Calculated properties

When monoclinic TiSi₃O₈ (C2, no. 5) is calculated with PBEsol, the enthalpy of formation is -2.91 eV/atom.
We ran PBE+U on monoclinic BaLu₂Ni₂O₇ (C2/m, no. 12) and found that its enthalpy of formation is -2.62 eV/atom.
We ran LAK on trigonal In₃Al₂BN₆ (P3m1, no. 156) and found that its atomic volume is 12.6 Å³ per atom.
We ran LDA on monoclinic SnGe (C2/m, no. 12) (biaxially strained by +4.5% in the (010) plane) and found that its mean density of states in a window of roughly ±0.2 eV centred on EF is 0.445 states/eV per atom, its E_strain is 17.97 meV atom⁻¹ and its ⟨σ∥⟩ (tension positive) is -0.014 GPa.
When cubic KLaHf₂O₆ (Fm3̄m, no. 225) (at 8 GPa) is calculated with HSE06, the calculated band gap is 4.73 eV.
When rhombohedral InGaS₃ (R3c, no. 161) ([112̄0], [11̄00] shear strain component = +1.5%) is calculated with PBE, the E_strain is 0.333 meV atom⁻¹ and the shear stress is 0.324 GPa.
When tetragonal WTeO₆ (P4/mmm, no. 123) is calculated with PBE (remark: doubtful), the mean density of states in a window of roughly ±0.2 eV centred on EF is 0.086 states/eV per atom.
When tetragonal Pb₂ZrTiO₆ (I4/m, no. 87) (biaxially strained by -1.5% in the (001) plane) is calculated with PBEsol, the E_strain is 5.454 meV atom⁻¹ and the ⟨σ∥⟩ (tension positive) is -4.462 GPa.
When Cd5HgS3Te3 (P3m1) (+1% biaxial strain in the (11-20) plane) is calculated with r²SCAN, the atomic volume is 30.5 Å³ per atom.
When a sheet of MoHfS₄ is calculated with r²SCAN, the WF is 6.34 eV.
We ran PBE on cubic Pt₃Sn (Pm3̄m, no. 221) (keeping the Ti₃Sn lattice) and found that its average distance from each atom to its closest neighbor is 2.944 Å and its avg. NN distance at the Pt site (12 neighbors) is 2.944 Å.
We ran PBEsol on orthorhombic Ru₃Ni (Pmmm, no. 47) (biaxially strained by +1% in the (001) plane) and found that its longest Ni–X distance (X = first-shell neighbor) is 2.668 Å and its strain along the (001) plane normal is -0.610 %.